Relaxed structures from a DFT study of these cases:
- a 2-atom Co cluster on α-cristobalite SiO2(101) with 4.9 Cl per nm²
- a single Co adatom on α-cristobalite SiO2(101) with 4.9 Cl per nm²
- a 3-atom Co cluster on α-cristobalite SiO2(101) with 4.9 Cl per nm²
- a 4-atom Co cluster on α-cristobalite SiO2(101) with 4.9 Cl per nm²
- a 5-atom Co cluster on α-cristobalite SiO2(101) with 4.9 Cl per nm²
- a 6-atom Co cluster on α-cristobalite SiO2(101) with 4.9 Cl per nm²

They can include metastable forms and reference structures, such as a clean host or a free molecule. Learned potentials proposed many of the starting structures, and made any amorphous part.

A slab (Cl8CoH8O56Si32, net moment 3 μB), relaxed in r2SCAN+rVV10 with the first 40 atoms held:
105
Lattice="12.8567 0 0 -2.0524 12.6918 0 0 0 27.2" pbc="T T F"
H 7.08 2.814 2
H 3.353 5.987 2
H -0.375 9.16 2
H 8.755 12.333 2
H 1.73 0.184 2.474
H 10.859 3.357 2.474
H 7.132 6.53 2.474
H 3.405 9.703 2.474
O 5.86 1.102 3.332
O 2.133 4.275 3.332
O 11.262 7.448 3.332
O 7.535 10.621 3.332
Si 6.589 2.542 3.355
Si 2.862 5.715 3.355
Si -0.866 8.888 3.355
Si 8.264 12.061 3.355
Si 2.254 0.294 3.843
O 9.267 0.518 3.774
Si 11.383 3.467 3.843
O 5.539 3.691 3.774
Si 7.656 6.64 3.843
O 1.812 6.864 3.774
Si 3.929 9.813 3.843
O 10.941 10.037 3.774
O 0 2.816 3.898
O 9.129 5.989 3.898
O 5.402 9.162 3.898
O 1.675 12.335 3.898
Si 5.232 0.017 4.345
O 2.383 1.84 4.29
Si 1.505 3.19 4.345
O 11.512 5.013 4.29
Si 10.634 6.363 4.345
O 7.785 8.186 4.29
Si 6.907 9.536 4.345
O 4.058 11.359 4.29
O 7.806 2.578 4.414
O 4.078 5.75 4.414
O 0.351 8.923 4.414
O 9.48 12.096 4.414
Si 9.104 1.719 4.841
Si 5.376 4.892 4.842
Si 1.649 8.065 4.842
Si 10.778 11.239 4.841
O 10.408 2.674 4.864
O 6.679 5.847 4.864
O 2.952 9.02 4.863
O -0.775 12.194 4.864
O 5.271 0.647 5.834
O 1.538 3.813 5.836
O 10.658 6.991 5.835
O 6.939 10.167 5.832
O 8.909 1.115 6.323
O 5.182 4.288 6.323
O 1.456 7.459 6.323
O 10.582 10.637 6.322
Si 4.783 0.394 7.349
Si 6.453 9.907 7.346
O 0.325 2.122 7.405
Si 1.052 3.56 7.353
O 9.447 5.3 7.401
Si 10.173 6.739 7.354
O 5.715 8.474 7.392
O 2.006 11.647 7.394
O 11.052 0.622 7.788
Si 9.578 1.281 7.783
O 3.741 1.546 7.78
O 7.325 3.79 7.792
Si 5.851 4.45 7.785
O 0.011 4.715 7.782
O 3.597 6.957 7.792
Si 2.124 7.62 7.784
O 9.128 7.883 7.799
O -0.116 10.14 7.771
Si -1.596 10.783 7.781
O 5.417 11.065 7.783
O 9.727 2.834 8.191
O 6 6.006 8.186
O 2.28 9.176 8.185
O -1.463 12.339 8.196
Si 12.536 0.966 8.319
Si 8.806 4.149 8.324
Si 5.08 7.321 8.317
Si 1.363 10.492 8.312
O 6.035 0.46 8.366
O 2.307 3.631 8.365
O 11.434 6.804 8.359
O 7.711 9.972 8.352
O 8.633 0.515 8.84
Si 3.585 2.766 8.832
O 4.904 3.69 8.84
Si -0.146 5.938 8.829
O 1.175 6.86 8.838
Si 8.987 9.116 8.841
O 10.335 9.993 8.829
Si 5.26 12.284 8.831
Cl 5.014 7.923 10.245
Cl 1.281 11.09 10.241
Cl 12.468 1.573 10.254
Cl 8.729 4.742 10.253
Cl 3.308 2.077 10.704
Cl -0.425 5.255 10.703
Cl 8.692 8.435 10.719
Cl 4.99 11.598 10.709
Co 8.403 11.857 11.122

A slab (Cl8CoH8O56Si32, net moment 1 μB), relaxed in r2SCAN+rVV10 with the first 40 atoms held:
105
Lattice="12.8567 0 0 -2.0524 12.6918 0 0 0 27.2" pbc="T T F"
H 7.08 2.814 2
H 3.353 5.987 2
H -0.375 9.16 2
H 8.755 12.333 2
H 1.73 0.184 2.474
H 10.859 3.357 2.474
H 7.132 6.53 2.474
H 3.405 9.703 2.474
O 5.86 1.102 3.332
O 2.133 4.275 3.332
O 11.262 7.448 3.332
O 7.535 10.621 3.332
Si 6.589 2.542 3.355
Si 2.862 5.715 3.355
Si -0.866 8.888 3.355
Si 8.264 12.061 3.355
Si 2.254 0.294 3.843
O 9.267 0.518 3.774
Si 11.383 3.467 3.843
O 5.539 3.691 3.774
Si 7.656 6.64 3.843
O 1.812 6.864 3.774
Si 3.929 9.813 3.843
O 10.941 10.037 3.774
O 0 2.816 3.898
O 9.129 5.989 3.898
O 5.402 9.162 3.898
O 1.675 12.335 3.898
Si 5.232 0.017 4.345
O 2.383 1.84 4.29
Si 1.505 3.19 4.345
O 11.512 5.013 4.29
Si 10.634 6.363 4.345
O 7.785 8.186 4.29
Si 6.907 9.536 4.345
O 4.058 11.359 4.29
O 7.806 2.578 4.414
O 4.078 5.75 4.414
O 0.351 8.923 4.414
O 9.48 12.096 4.414
Si 5.378 4.897 4.85
Si 1.648 8.065 4.835
Si 10.779 11.239 4.845
Si 9.099 1.713 4.857
O 10.406 2.67 4.866
O 6.684 5.847 4.867
O 2.955 9.014 4.868
O -0.775 12.195 4.865
O 5.26 0.641 5.836
O 1.515 3.805 5.844
O 10.637 6.973 5.847
O 7.036 10.18 5.808
O 8.865 1.116 6.334
O 1.423 7.444 6.307
O 10.604 10.634 6.33
O 5.162 4.394 6.369
O 5.627 8.519 7.223
Si 4.73 0.424 7.347
Si 0.968 3.585 7.348
Si 6.39 9.961 7.258
O 0.166 2.183 7.4
O 9.412 5.287 7.44
Si 10.117 6.738 7.358
O 1.815 11.74 7.365
O 5.343 11.139 7.517
O 3.75 1.653 7.726
O -0.024 4.798 7.745
Si 9.433 1.226 7.849
Si 2.037 7.676 7.777
O 9.069 7.904 7.758
Si -1.685 10.842 7.829
O 10.937 0.616 7.868
O 7.228 3.906 7.907
Si 5.763 4.566 7.862
O 3.515 7.019 7.863
O -0.217 10.179 7.983
O 2.217 9.247 8.088
Si 5.005 7.459 8.241
O -1.548 12.406 8.197
Si 12.421 1.02 8.344
O 9.561 2.789 8.263
O 5.9 6.131 8.317
Si 1.31 10.558 8.326
O 5.927 0.385 8.413
O 2.193 3.62 8.397
Si 8.744 4.164 8.392
O 11.354 6.839 8.393
O 7.552 9.941 8.38
Si 3.518 2.806 8.832
Si -0.206 5.984 8.829
Si 8.875 9.12 8.812
O 10.155 10.095 8.831
O 8.493 0.411 8.862
O 4.769 3.825 8.883
O 1.082 6.96 8.851
Si 5.13 12.11 8.85
Cl 4.946 8.448 10.111
Cl 12.404 1.625 10.274
Cl 8.755 4.791 10.315
Cl 1.55 11.073 10.279
Co 4.722 10.758 10.54
Cl 3.28 2.033 10.676
Cl -0.434 5.259 10.694
Cl 8.62 8.419 10.689
Cl 4.73 12.484 11.701

A slab (Cl8CoH8O56Si32, net moment 1 μB), relaxed in r2SCAN+rVV10 with the first 40 atoms held:
105
Lattice="12.8567 0 0 -2.0524 12.6918 0 0 0 27.2" pbc="T T F"
H 7.08 2.814 2
H 3.353 5.987 2
H -0.375 9.16 2
H 8.755 12.333 2
H 1.73 0.184 2.474
H 10.859 3.357 2.474
H 7.132 6.53 2.474
H 3.405 9.703 2.474
O 5.86 1.102 3.332
O 2.133 4.275 3.332
O 11.262 7.448 3.332
O 7.535 10.621 3.332
Si 6.589 2.542 3.355
Si 2.862 5.715 3.355
Si -0.866 8.888 3.355
Si 8.264 12.061 3.355
Si 2.254 0.294 3.843
O 9.267 0.518 3.774
Si 11.383 3.467 3.843
O 5.539 3.691 3.774
Si 7.656 6.64 3.843
O 1.812 6.864 3.774
Si 3.929 9.813 3.843
O 10.941 10.037 3.774
O 0 2.816 3.898
O 9.129 5.989 3.898
O 5.402 9.162 3.898
O 1.675 12.335 3.898
Si 5.232 0.017 4.345
O 2.383 1.84 4.29
Si 1.505 3.19 4.345
O 11.512 5.013 4.29
Si 10.634 6.363 4.345
O 7.785 8.186 4.29
Si 6.907 9.536 4.345
O 4.058 11.359 4.29
O 7.806 2.578 4.414
O 4.078 5.75 4.414
O 0.351 8.923 4.414
O 9.48 12.096 4.414
Si 9.103 1.722 4.835
Si 10.779 11.239 4.846
O 10.411 2.67 4.867
Si 5.384 4.892 4.853
O 6.674 5.861 4.858
Si 1.646 8.062 4.85
O 2.951 9.018 4.867
O -0.774 12.194 4.866
O 5.24 0.62 5.846
O 1.546 3.84 5.825
O 10.672 7.032 5.804
O 6.91 10.14 5.849
O 8.886 1.114 6.312
O 5.273 4.283 6.342
O 1.426 7.457 6.328
O 10.573 10.684 6.348
O 0.312 2.131 7.346
Si 1.039 3.577 7.328
O 9.176 5.522 7.331
Si 10.069 6.862 7.285
Si 4.739 0.391 7.363
O 5.585 8.524 7.441
Si 6.362 9.937 7.355
O 1.976 11.633 7.46
O 9.104 8.107 7.616
O 5.355 11.142 7.734
O 11.022 0.628 7.793
Si 9.547 1.301 7.766
O 3.691 1.555 7.763
Si 5.906 4.478 7.829
O -0.07 4.674 7.754
Si 2.002 7.576 7.836
Si -1.656 10.845 7.828
O 3.491 6.942 7.883
O -0.194 10.172 7.864
O 7.394 3.883 7.974
O 9.765 2.876 8.106
O 5.937 6.051 8.209
Si 12.504 1.015 8.286
O 11.324 6.918 8.306
O 2.152 9.131 8.263
O -1.482 12.399 8.253
O 5.986 0.511 8.383
O 2.274 3.65 8.36
Si 8.934 4.309 8.406
Si 4.984 7.339 8.361
O 7.584 10.033 8.414
Si 1.303 10.491 8.381
O 8.594 0.577 8.838
Si 3.571 2.788 8.808
O 4.896 3.695 8.823
Si -0.374 5.901 8.784
O 0.999 6.786 8.821
Si 8.905 9.19 8.793
Si 5.222 12.336 8.819
O 10.197 10.151 8.88
Co 10.85 3.942 9.562
Cl 12.373 1.759 10.196
Cl 4.936 7.931 10.297
Cl 1.253 11.102 10.309
Cl 8.677 4.364 10.561
Cl 8.677 8.283 10.58
Cl 3.276 2.103 10.685
Cl 4.975 11.614 10.684
Cl -0.575 5.293 10.767

A slab (Cl8CoH8O56Si32, net moment 1 μB), relaxed in r2SCAN+rVV10 with the first 40 atoms held:
105
Lattice="12.8567 0 0 -2.0524 12.6918 0 0 0 27.2" pbc="T T F"
H 7.08 2.814 2
H 3.353 5.987 2
H -0.375 9.16 2
H 8.755 12.333 2
H 1.73 0.184 2.474
H 10.859 3.357 2.474
H 7.132 6.53 2.474
H 3.405 9.703 2.474
O 5.86 1.102 3.332
O 2.133 4.275 3.332
O 11.262 7.448 3.332
O 7.535 10.621 3.332
Si 6.589 2.542 3.355
Si 2.862 5.715 3.355
Si -0.866 8.888 3.355
Si 8.264 12.061 3.355
Si 2.254 0.294 3.843
O 9.267 0.518 3.774
Si 11.383 3.467 3.843
O 5.539 3.691 3.774
Si 7.656 6.64 3.843
O 1.812 6.864 3.774
Si 3.929 9.813 3.843
O 10.941 10.037 3.774
O 0 2.816 3.898
O 9.129 5.989 3.898
O 5.402 9.162 3.898
O 1.675 12.335 3.898
Si 5.232 0.017 4.345
O 2.383 1.84 4.29
Si 1.505 3.19 4.345
O 11.512 5.013 4.29
Si 10.634 6.363 4.345
O 7.785 8.186 4.29
Si 6.907 9.536 4.345
O 4.058 11.359 4.29
O 7.806 2.578 4.414
O 4.078 5.75 4.414
O 0.351 8.923 4.414
O 9.48 12.096 4.414
Si 5.373 4.89 4.83
Si 1.653 8.066 4.849
Si 9.105 1.724 4.852
O 10.412 2.674 4.865
O 6.679 5.841 4.868
O 2.952 9.026 4.862
Si 10.772 11.231 4.859
O -0.777 12.188 4.863
O 5.238 0.635 5.843
O 1.504 3.8 5.845
O 10.749 7.011 5.807
O 6.928 10.171 5.826
O 5.136 4.243 6.288
O 1.524 7.467 6.344
O 10.534 10.64 6.337
O 8.892 1.233 6.375
O 9.338 5.363 7.232
Si 4.687 0.432 7.348
Si 10.103 6.803 7.261
Si 6.408 9.99 7.341
Si 0.983 3.579 7.358
O 5.554 8.609 7.411
O 1.829 11.726 7.41
O 0.28 2.128 7.453
O 9.061 7.986 7.526
O 3.701 1.653 7.737
Si 5.761 4.494 7.746
O -0.064 4.75 7.748
O 5.417 11.217 7.692
O 7.234 3.836 7.837
O 10.947 0.759 7.926
Si 9.483 1.417 7.872
Si 2.054 7.693 7.857
O -0.252 10.153 7.868
Si 11.098 10.754 7.854
O 5.949 6.076 7.993
O 3.529 7.06 8.086
Si 8.711 4.303 8.249
O 2.167 9.261 8.215
O 9.617 2.982 8.33
Si 5.084 7.387 8.329
O -1.636 12.318 8.265
O 5.908 0.472 8.402
Si 12.466 1.006 8.405
O 2.221 3.689 8.39
O 11.274 6.786 8.374
O 7.627 9.992 8.379
Si 1.225 10.565 8.354
Si 3.519 2.837 8.825
O 4.804 3.818 8.843
Si -0.262 5.963 8.806
O 1.021 6.935 8.831
Si 8.835 8.974 8.846
Si 5.184 12.348 8.821
O 8.483 0.676 8.891
O 10.171 9.932 8.873
Cl 8.589 5.304 10.099
Cl 12.492 1.623 10.329
Cl 5.516 7.789 10.299
Cl 1.193 11.177 10.28
Co 8.22 7.679 10.515
Cl 4.947 11.519 10.642
Cl 3.298 2.111 10.689
Cl -0.527 5.252 10.676
Cl 8.496 9.301 11.795

A slab (Cl8CoH8O56Si32, net moment 1 μB), relaxed in PBEsol with the first 40 atoms held:
105
Lattice="12.8567 0 0 -2.0524 12.6918 0 0 0 27.2" pbc="T T F"
H 7.08 2.814 2
H 3.353 5.987 2
H -0.375 9.16 2
H 8.755 12.333 2
H 1.73 0.184 2.474
H 10.859 3.357 2.474
H 7.132 6.53 2.474
H 3.405 9.703 2.474
O 5.86 1.102 3.332
O 2.133 4.275 3.332
O 11.262 7.448 3.332
O 7.535 10.621 3.332
Si 6.589 2.542 3.355
Si 2.862 5.715 3.355
Si -0.866 8.888 3.355
Si 8.264 12.061 3.355
Si 2.254 0.294 3.843
O 9.267 0.518 3.774
Si 11.383 3.467 3.843
O 5.539 3.691 3.774
Si 7.656 6.64 3.843
O 1.812 6.864 3.774
Si 3.929 9.813 3.843
O 10.941 10.037 3.774
O 0 2.816 3.898
O 9.129 5.989 3.898
O 5.402 9.162 3.898
O 1.675 12.335 3.898
Si 5.232 0.017 4.345
O 2.383 1.84 4.29
Si 1.505 3.19 4.345
O 11.512 5.013 4.29
Si 10.634 6.363 4.345
O 7.785 8.186 4.29
Si 6.907 9.536 4.345
O 4.058 11.359 4.29
O 7.806 2.578 4.414
O 4.078 5.75 4.414
O 0.351 8.923 4.414
O 9.48 12.096 4.414
Si 9.103 1.715 4.84
O 10.412 2.668 4.885
Si 5.385 4.892 4.863
O 6.685 5.857 4.879
Si 1.646 8.057 4.871
O 2.957 9.016 4.881
Si 10.783 11.244 4.865
O -0.762 12.193 4.882
O 1.613 3.841 5.819
O 10.661 6.997 5.837
O 5.23 0.615 5.86
O 6.909 10.142 5.858
O 8.852 1.057 6.3
O 5.273 4.295 6.371
O 1.403 7.469 6.359
O 10.567 10.768 6.403
O 0.204 2.176 7.234
Si 0.963 3.625 7.28
Si 4.71 0.4 7.382
O 9.253 5.441 7.409
Si 10.133 6.815 7.356
O 5.529 8.558 7.444
Si 6.354 9.95 7.37
O 1.959 11.634 7.498
O -0.091 4.804 7.557
O 9.144 8.054 7.7
Si 9.483 1.319 7.763
O 3.655 1.576 7.762
O 5.371 11.185 7.752
O 10.956 0.646 7.862
Si 5.784 4.529 7.9
O 3.462 6.964 7.917
Si 1.95 7.57 7.892
Si -1.707 10.953 7.913
O 9.685 2.906 7.989
O -0.243 10.281 7.977
O 7.259 3.893 8.18
Si 12.427 1.146 8.288
O 5.897 6.1 8.265
O 2.08 9.133 8.327
O 5.948 0.533 8.423
O 2.136 3.612 8.401
Si 8.829 4.219 8.359
O 11.335 6.808 8.42
Si 4.937 7.399 8.409
O 7.573 9.993 8.436
O -1.565 12.515 8.397
Si 1.279 10.524 8.467
Si 3.458 2.782 8.837
O 8.533 0.658 8.885
O 4.742 3.765 8.871
Si -0.32 5.776 8.9
O 1.026 6.736 8.912
Si 8.906 9.171 8.851
O 10.148 10.207 8.936
Si 5.193 12.359 8.858
Cl 12.302 2.207 10.115
Cl 9.404 4.617 10.307
Cl 4.914 8.004 10.34
Cl 1.318 11.141 10.395
Co 11.88 4.45 10.49
Cl 3.196 2.071 10.711
Cl 8.669 8.34 10.675
Cl 4.972 11.635 10.727
Cl -0.575 6.138 11.612

A slab (Cl8CoH8O56Si32, net moment 1 μB), relaxed in rev-vdW-DF2 with the first 40 atoms held:
105
Lattice="12.8567 0 0 -2.0524 12.6918 0 0 0 27.2" pbc="T T F"
H 7.08 2.814 2
H 3.353 5.987 2
H -0.375 9.16 2
H 8.755 12.333 2
H 1.73 0.184 2.474
H 10.859 3.357 2.474
H 7.132 6.53 2.474
H 3.405 9.703 2.474
O 5.86 1.102 3.332
O 2.133 4.275 3.332
O 11.262 7.448 3.332
O 7.535 10.621 3.332
Si 6.589 2.542 3.355
Si 2.862 5.715 3.355
Si -0.866 8.888 3.355
Si 8.264 12.061 3.355
Si 2.254 0.294 3.843
O 9.267 0.518 3.774
Si 11.383 3.467 3.843
O 5.539 3.691 3.774
Si 7.656 6.64 3.843
O 1.812 6.864 3.774
Si 3.929 9.813 3.843
O 10.941 10.037 3.774
O 0 2.816 3.898
O 9.129 5.989 3.898
O 5.402 9.162 3.898
O 1.675 12.335 3.898
Si 5.232 0.017 4.345
O 2.383 1.84 4.29
Si 1.505 3.19 4.345
O 11.512 5.013 4.29
Si 10.634 6.363 4.345
O 7.785 8.186 4.29
Si 6.907 9.536 4.345
O 4.058 11.359 4.29
O 7.806 2.578 4.414
O 4.078 5.75 4.414
O 0.351 8.923 4.414
O 9.48 12.096 4.414
Si 9.106 1.721 4.857
O 10.419 2.674 4.893
Si 5.384 4.888 4.868
O 6.683 5.86 4.886
Si 1.646 8.056 4.872
O 2.958 9.018 4.893
Si 10.78 11.234 4.861
O -0.766 12.195 4.893
O 1.567 3.833 5.838
O 10.662 7.048 5.813
O 5.235 0.622 5.861
O 6.907 10.142 5.863
O 8.894 1.134 6.356
O 5.251 4.264 6.361
O 1.411 7.443 6.357
O 10.559 10.647 6.358
Si 1.022 3.588 7.341
O 9.17 5.512 7.336
Si 10.05 6.877 7.299
Si 4.714 0.395 7.383
O 0.286 2.137 7.373
Si 6.339 9.949 7.374
O 5.541 8.535 7.469
O 1.958 11.622 7.484
O 9.055 8.11 7.645
O -0.091 4.714 7.705
O 5.333 11.175 7.736
Si 9.56 1.311 7.825
O 3.65 1.563 7.777
Si -1.653 10.82 7.842
O 11.026 0.603 7.865
Si 5.888 4.468 7.855
O 3.476 6.891 7.929
Si 1.984 7.549 7.882
O -0.197 10.11 7.885
O 7.377 3.838 7.996
O 9.798 2.899 8.185
O 5.96 6.053 8.225
O -1.434 12.386 8.229
Si 12.529 0.997 8.338
O 11.29 6.939 8.35
O 2.175 9.112 8.31
O 5.955 0.537 8.428
O 2.238 3.668 8.414
Si 8.902 4.319 8.43
Si 4.972 7.328 8.4
Si 1.298 10.469 8.42
O 7.551 10.053 8.459
Si -0.421 5.879 8.813
Si 8.879 9.2 8.838
O 8.575 0.609 8.899
Si 3.54 2.789 8.851
O 4.874 3.703 8.872
O 0.966 6.774 8.882
O 10.184 10.162 8.917
Si 5.2 12.353 8.856
Co 10.785 4.004 9.618
Cl 12.475 1.655 10.28
Cl 4.94 7.897 10.355
Cl 1.225 11.084 10.358
Cl 8.654 4.584 10.564
Cl 3.271 2.087 10.738
Cl 8.658 8.319 10.651
Cl 4.954 11.596 10.72
Cl -0.651 5.267 10.823

A slab (Cl8Co2H8O56Si32, net moment 4 μB), relaxed in r2SCAN+rVV10 with the first 40 atoms held:
106
Lattice="12.8567 0 0 -2.0524 12.6918 0 0 0 27.2" pbc="T T F"
H 7.08 2.814 2
H 3.353 5.987 2
H -0.375 9.16 2
H 8.755 12.333 2
H 1.73 0.184 2.474
H 10.859 3.357 2.474
H 7.132 6.53 2.474
H 3.405 9.703 2.474
O 5.86 1.102 3.332
O 2.133 4.275 3.332
O 11.262 7.448 3.332
O 7.535 10.621 3.332
Si 6.589 2.542 3.355
Si 2.862 5.715 3.355
Si -0.866 8.888 3.355
Si 8.264 12.061 3.355
Si 2.254 0.294 3.843
O 9.267 0.518 3.774
Si 11.383 3.467 3.843
O 5.539 3.691 3.774
Si 7.656 6.64 3.843
O 1.812 6.864 3.774
Si 3.929 9.813 3.843
O 10.941 10.037 3.774
O 0 2.816 3.898
O 9.129 5.989 3.898
O 5.402 9.162 3.898
O 1.675 12.335 3.898
Si 5.232 0.017 4.345
O 2.383 1.84 4.29
Si 1.505 3.19 4.345
O 11.512 5.013 4.29
Si 10.634 6.363 4.345
O 7.785 8.186 4.29
Si 6.907 9.536 4.345
O 4.058 11.359 4.29
O 7.806 2.578 4.414
O 4.078 5.75 4.414
O 0.351 8.923 4.414
O 9.48 12.096 4.414
Si 9.103 1.72 4.841
Si 5.375 4.891 4.842
Si 1.648 8.064 4.845
Si 10.78 11.239 4.844
O 10.407 2.674 4.865
O 6.679 5.848 4.865
O 2.953 9.019 4.865
O -0.774 12.194 4.864
O 5.268 0.647 5.835
O 1.536 3.815 5.834
O 10.664 6.992 5.835
O 6.937 10.162 5.837
O 8.901 1.113 6.319
O 5.175 4.282 6.32
O 1.441 7.465 6.326
O 10.596 10.638 6.329
Si 4.764 0.378 7.344
Si 1.034 3.572 7.348
Si 10.172 6.72 7.346
Si 6.41 9.894 7.337
O 0.291 2.14 7.405
O 9.425 5.291 7.377
O 5.675 8.459 7.358
O 1.984 11.626 7.357
O 11.039 0.612 7.795
Si 9.565 1.272 7.783
O 3.719 1.524 7.788
O 7.31 3.779 7.799
Si 5.836 4.439 7.786
O 0.002 4.734 7.766
O 3.573 6.939 7.797
Si 2.101 7.606 7.795
O 9.126 7.877 7.782
O -0.141 10.166 7.841
Si -1.616 10.819 7.801
O 5.379 11.053 7.773
O 9.712 2.827 8.194
O 5.985 5.997 8.186
O 2.265 9.165 8.2
O -1.463 12.371 8.202
Si 12.516 0.988 8.333
Si 8.795 4.144 8.314
Si 5.058 7.309 8.303
Si 1.362 10.488 8.316
O 6.003 0.436 8.38
O 2.29 3.625 8.361
O 11.408 6.78 8.373
O 7.642 9.934 8.383
O 8.612 0.506 8.829
Si 3.564 2.756 8.829
O 4.888 3.676 8.837
Si 8.957 9.111 8.8
O 10.234 10.08 8.824
Si 5.243 12.273 8.829
Si -0.162 5.93 8.852
O 1.165 6.845 8.851
Cl 8.735 4.764 10.238
Cl 5.014 7.934 10.227
Cl 1.504 11.227 10.229
Cl 12.43 1.568 10.264
Cl 3.281 2.091 10.71
Cl -0.429 5.168 10.692
Cl 8.686 8.425 10.72
Cl 5.022 11.586 10.711
Co 11.054 8.692 11.196
Co 0.276 9.399 11.193

A slab (Cl8Co2H8O56Si32, net moment 4 μB), relaxed in r2SCAN+rVV10 with the first 40 atoms held:
106
Lattice="12.8567 0 0 -2.0524 12.6918 0 0 0 27.2" pbc="T T F"
H 7.08 2.814 2
H 3.353 5.987 2
H -0.375 9.16 2
H 8.755 12.333 2
H 1.73 0.184 2.474
H 10.859 3.357 2.474
H 7.132 6.53 2.474
H 3.405 9.703 2.474
O 5.86 1.102 3.332
O 2.133 4.275 3.332
O 11.262 7.448 3.332
O 7.535 10.621 3.332
Si 6.589 2.542 3.355
Si 2.862 5.715 3.355
Si -0.866 8.888 3.355
Si 8.264 12.061 3.355
Si 2.254 0.294 3.843
O 9.267 0.518 3.774
Si 11.383 3.467 3.843
O 5.539 3.691 3.774
Si 7.656 6.64 3.843
O 1.812 6.864 3.774
Si 3.929 9.813 3.843
O 10.941 10.037 3.774
O 0 2.816 3.898
O 9.129 5.989 3.898
O 5.402 9.162 3.898
O 1.675 12.335 3.898
Si 5.232 0.017 4.345
O 2.383 1.84 4.29
Si 1.505 3.19 4.345
O 11.512 5.013 4.29
Si 10.634 6.363 4.345
O 7.785 8.186 4.29
Si 6.907 9.536 4.345
O 4.058 11.359 4.29
O 7.806 2.578 4.414
O 4.078 5.75 4.414
O 0.351 8.923 4.414
O 9.48 12.096 4.414
Si 9.102 1.719 4.842
Si 5.376 4.891 4.844
Si 1.649 8.064 4.843
Si 10.779 11.238 4.843
O 10.409 2.672 4.867
O 6.68 5.846 4.866
O 2.953 9.02 4.866
O -0.776 12.196 4.866
O 5.27 0.651 5.832
O 1.537 3.82 5.835
O 10.663 6.991 5.835
O 6.94 10.163 5.836
O 8.901 1.113 6.322
O 5.179 4.284 6.325
O 1.452 7.455 6.322
O 10.586 10.644 6.329
Si 4.778 0.383 7.346
Si 1.05 3.565 7.35
O 0.319 2.121 7.387
O 9.455 5.285 7.391
Si 10.172 6.73 7.351
O 5.724 8.462 7.393
Si 6.452 9.902 7.353
O 2.001 11.635 7.372
O 11.041 0.609 7.784
Si 9.561 1.269 7.787
O 3.731 1.533 7.779
O 7.324 3.782 7.788
Si 5.848 4.44 7.789
O 0.003 4.708 7.79
O 3.599 6.953 7.782
Si 2.125 7.615 7.784
O 9.12 7.871 7.786
O -0.12 10.138 7.784
Si -1.6 10.775 7.795
O 5.408 11.054 7.784
O 9.724 2.822 8.193
O 5.996 5.995 8.193
O 2.277 9.171 8.182
O -1.462 12.34 8.212
Si 12.527 0.959 8.282
Si 8.806 4.142 8.32
Si 5.079 7.314 8.32
Si 1.366 10.493 8.316
O 6.029 0.451 8.364
O 2.302 3.62 8.364
O 11.432 6.803 8.359
O 7.708 9.972 8.364
O 8.622 0.505 8.842
Si 3.58 2.75 8.835
O 4.9 3.672 8.841
Si -0.149 5.938 8.834
O 1.176 6.852 8.837
Si 8.977 9.094 8.841
O 10.311 9.992 8.826
Si 5.249 12.27 8.841
Cl 12.43 1.647 10.233
Cl 8.732 4.742 10.248
Cl 4.994 7.915 10.247
Cl 1.296 11.107 10.234
Cl 3.284 2.062 10.705
Cl -0.43 5.26 10.712
Cl 8.686 8.404 10.709
Cl 4.976 11.592 10.714
Co 10.777 12.416 11.459
Co 10.927 10.564 12.593

A slab (Cl8Co2H8O56Si32, net moment 4 μB), relaxed in r2SCAN+rVV10 with the first 40 atoms held:
106
Lattice="12.8567 0 0 -2.0524 12.6918 0 0 0 27.2" pbc="T T F"
H 7.08 2.814 2
H 3.353 5.987 2
H -0.375 9.16 2
H 8.755 12.333 2
H 1.73 0.184 2.474
H 10.859 3.357 2.474
H 7.132 6.53 2.474
H 3.405 9.703 2.474
O 5.86 1.102 3.332
O 2.133 4.275 3.332
O 11.262 7.448 3.332
O 7.535 10.621 3.332
Si 6.589 2.542 3.355
Si 2.862 5.715 3.355
Si -0.866 8.888 3.355
Si 8.264 12.061 3.355
Si 2.254 0.294 3.843
O 9.267 0.518 3.774
Si 11.383 3.467 3.843
O 5.539 3.691 3.774
Si 7.656 6.64 3.843
O 1.812 6.864 3.774
Si 3.929 9.813 3.843
O 10.941 10.037 3.774
O 0 2.816 3.898
O 9.129 5.989 3.898
O 5.402 9.162 3.898
O 1.675 12.335 3.898
Si 5.232 0.017 4.345
O 2.383 1.84 4.29
Si 1.505 3.19 4.345
O 11.512 5.013 4.29
Si 10.634 6.363 4.345
O 7.785 8.186 4.29
Si 6.907 9.536 4.345
O 4.058 11.359 4.29
O 7.806 2.578 4.414
O 4.078 5.75 4.414
O 0.351 8.923 4.414
O 9.48 12.096 4.414
Si 9.103 1.718 4.842
Si 5.376 4.891 4.843
Si 1.651 8.066 4.845
Si 10.778 11.238 4.843
O 10.407 2.674 4.865
O 6.68 5.846 4.865
O 2.953 9.021 4.865
O -0.776 12.194 4.865
O 5.258 0.652 5.833
O 1.54 3.817 5.834
O 10.662 6.989 5.837
O 6.946 10.169 5.833
O 8.899 1.11 6.321
O 5.175 4.28 6.32
O 1.468 7.468 6.334
O 10.577 10.629 6.321
Si 4.758 0.39 7.345
Si 1.03 3.544 7.338
Si 10.138 6.73 7.34
Si 6.441 9.909 7.344
O 0.298 2.109 7.374
O 9.407 5.293 7.371
O 5.708 8.472 7.366
O 1.977 11.642 7.37
O 11.031 0.605 7.799
Si 9.558 1.27 7.787
O 3.719 1.546 7.786
O 7.299 3.769 7.815
Si 5.832 4.447 7.787
O -0.035 4.691 7.751
O 3.598 6.976 7.842
Si 2.13 7.637 7.802
O 9.109 7.887 7.779
O -0.145 10.13 7.798
Si -1.62 10.787 7.787
O 5.399 11.065 7.772
O 9.714 2.829 8.182
O 6 6.004 8.172
O 2.246 9.187 8.22
O -1.473 12.343 8.192
Si 12.517 0.965 8.313
Si 8.788 4.14 8.313
Si 5.1 7.331 8.329
Si 1.334 10.511 8.324
O 6.007 0.451 8.366
O 2.264 3.621 8.373
O 11.385 6.776 8.375
O 7.682 9.97 8.376
O 8.605 0.518 8.842
Si 3.557 2.767 8.836
O 4.867 3.704 8.838
Si -0.182 5.918 8.784
O 1.156 6.822 8.816
Si 8.964 9.106 8.838
O 10.284 10.027 8.835
Si 5.236 12.279 8.829
Cl 12.455 1.586 10.237
Cl 8.762 4.758 10.238
Cl 5.114 7.944 10.246
Cl 1.257 11.201 10.219
Cl 3.286 2.102 10.717
Cl -0.359 5.222 10.7
Cl 8.719 8.418 10.712
Cl 4.959 11.585 10.7
Co 1.149 7.006 11.189
Co 2.084 8.652 12.27
